Simulation summary

initially clean a-InGaZnO4 after O → 2 Br exchange at 3.4 O sites per nm², 1.16 nm² supercell by r2SCAN+rVV10 (remark: a rebuilt layer, which a real surface needn't reach; one patch of a glass that a learned potential made) → number of broken back bonds in the cell 2
SiOCH model surface of methylated a-SiO2 (2.8 Si-CH3/nm², 1.4 OH/nm²), tris(dimethylamino)(methyl)silane adsorbed, surface cell area 1.45 nm² by HSE06-D3(BJ)//r2SCAN+rVV10 (remark: not checked against measurements; one patch of a glass that a learned potential made; the slab may have a lower form) → molecular adsorption energy (negative if bound) -0.95 eV
SiCl2 on am-HfO2 with a surface OH concentration of 6.7×10¹⁴ cm⁻², molecular adsorption, coverage 0.84 nm⁻² by r2SCAN+rVV10 (remark: one small patch, and a learned potential made the glass; a bond of the surface opens) → deformation energy of the surface 2.15 eV, deformation energy of the adsorbate 0.31 eV, interaction energy of the deformed adsorbate and surface -4.54 eV, nonlocal dispersion term of the adsorption energy -0.27 eV, zero-point energy change on adsorption 0.05 eV, highest harmonic wavenumber of the adsorbate 858 cm-1
the gas-phase dissociation Hf(SH)3 → Hf(SH)2 + SH by PBE0-D3(BJ)//ωB97X-D3(BJ) (remark: not checked against measurements) → bond dissociation energy at 0 K 3.99 eV
diamond cubic Si (Fd-3m), B migration by the vacancy mechanism, path: the lowest for long-range travel, on Si's site, paired with a vacancy of Si, charge -1 by HSE06 hybrid DFT (remark: a rival form or path lies close; the same calculation in r2SCAN missed its lab check) → migration volume (positive if pressure raises the barrier) -11.6 Å³, slope of the migration barrier with tensile biaxial strain in the (001) plane (minimum over orientations) 77 meV/%, slope of the migration barrier with tensile biaxial strain in the (001) plane (maximum over orientations) 113 meV/%, slope of the migration barrier with tensile strain under uniaxial stress along [110] (minimum over orientations) -86 meV/%, slope of the migration barrier with tensile strain under uniaxial stress along [110] (maximum over orientations) 192 meV/%
InSb (No. 216), Y substituting for In at an intrinsic stacking fault (ISF) on (111), net charge 0, measured from its energy on the bulk site by HSE06 on r2SCAN geometries (VASP) (remark: not checked against measurements) → site energy (0.5 Å from the fault's middle towards the cation face, in hexagonal stacking) -0.099 eV, site energy (3.3 Å from the fault's middle towards the anion face, in hexagonal stacking) -0.062 eV
reaction of adsorbed MoO2Cl2 with adsorbed BH2 to form adsorbed MoO2Cl and BH2Cl on Mo(110) by RPBE//rev-vdW-DF2 (remark: this method puts whole depositions too far uphill) → reaction energy (each species adsorbed separately) 0.35 eV
neutral Ru atom interacting with a neutral Sb atom in vacuum, lowest-energy electronic state found by scalar-relativistic r2SCAN → highest occupied orbital energy (0.35 Å apart) -4.60 eV, highest occupied orbital energy (0.4 Å apart) -4.78 eV, highest occupied orbital energy (0.45 Å apart) -4.16 eV, highest occupied orbital energy (0.5 Å apart) -3.84 eV, highest occupied orbital energy (0.6 Å apart) -3.76 eV, highest occupied orbital energy (0.7 Å apart) -2.22 eV
amorphous Si3N4 with 4.3 NH2 and 4.3 NH per nm², (cyclopentadienyl)tris(dimethylamido)hafnium adsorbed on a full inhibitor layer of trichloro(propyl)silane (bound by Si(nPr)Cl3 + H* → SiC3H7Cl2* + HCl; 2.6 per nm²), 1.16 nm² cell, gas at 10 Pa by transition-state theory on HSE06-D3(BJ)//r2SCAN+rVV10 (remark: not checked against measurements; one patch of a glass that a learned potential made; the slab has a lower form; with estimated vibrations) → log10 of the equilibrium fractional coverage by the intact molecule, ignoring reactions (250 °C) -8.2
a bilayer of α-In2Se3-type In2S3 (fourfold side down) sliding from AbBcA BcCaB to AbBcA CaAbC stacking, sites lettered from the bottom, anions in capitals by optB86b-vdW (remark: not checked against measurements; rough, as the gap is nearly or fully closed; a layer's own planes slip at some shifts, so it may keep its form only by symmetry; sensitive to the choice of valence shells; a change to the β form may be easier than sliding) → sliding barrier (out of AbBcA BcCaB stacking) 23.46 meV per unit cell, sliding barrier per area (out of AbBcA BcCaB stacking) 1.798 meV/Å², sliding barrier (out of AbBcA CaAbC stacking) 18.98 meV per unit cell
bare CoSi2(111), ending in a Si-Co-Si trilayer, Si atom (bonded to 2 H and 2 I) of intact adsorbed SiH2I2, coverage 0.91 per nm² by PBEsol ΔSCF on r2SCAN+rVV10 geometries (remark: its lab check passed, but had no case like this; at best metastable, as a reacted form is lower) → core-level Si 2p3/2 binding energy (from the Fermi level, calibrated to one measured line) 100.99 eV, core-level Si 2p3/2 binding-energy shift (relative to the substrate's own line) 1.41 eV
an O vacancy near the interface of SiO2 on 4H-SiC(11-20), 4.9 Å into the amorphous SiO2 from interface 1, at a site bonded to 2 Si by HISS (remark: one site in one model; shallow levels aren't counted) → stable charge with the Fermi level at the VBM of 4H-SiC 2 e, stable charge with the Fermi level at the CBM of 4H-SiC 0.00 e
surface reaction HCO_ads → CH_ads + O_ads on single-crystal Ru(0001) by rev-vdW-DF2 → C-O distance in the transition state (breaking bond) 1.78 Å, magnitude of the transition state's imaginary frequency (rigid slab) 584 cm-1, net Bader charge on the adsorbate in the transition state -0.95 e, zero-point correction to the forward barrier -0.06 eV
thermal ALD of RuSi on Ru/Si-terminated CsCl-type RuSi(110) from Ru(C6H6)(chd), then SiCl4, then H2, doses: 10 Pa for 2 s then 100 Pa for 10 s then 100 Pa for 10 s, with 5 s purges, chd: 1,3-cyclohexadiene by a mean-field microkinetic model on rev-vdW-DF2 (worse than guessing on published processes) (remark: this model missed its lab check; growth from the precursor alone may be false; the model has no sink for the precursor's carbon, so any that stays limits growth; some by-products' volatility is assumed; no growth of RuSi, with solid SiC favoured; that may be false, as this functional puts deposition too far uphill) → net Ru growth per cycle (200 °C) 0.00 atoms/nm², net Si growth per cycle (200 °C) 0.00 atoms/nm², net Ru growth per cycle (300 °C) 0.00 atoms/nm², net Si growth per cycle (300 °C) 0.0072 atoms/nm²
an extra Sn atom in amorphous SiO2, charge +1, mean over cells by r2SCAN meta-GGA (remark: this method missed its lab check; a learned potential made the glass) → barrier to migrate 10 Å from its lowest site 0.81 eV
AlRu (No. 221), vacancy-mediated migration of Cu, occupying the Al lattice site, associated with a missing Al atom by RPBE on r2SCAN geometries (remark: not checked against measurements; a structure wasn't relaxed in its final electronic state; an upper bound; activation energies built on it missed their lab check) → migration barrier (in all three dimensions) 2.99 eV, top of the highest hop in which the guest moves (above the lowest guest-vacancy pair) 1.02 eV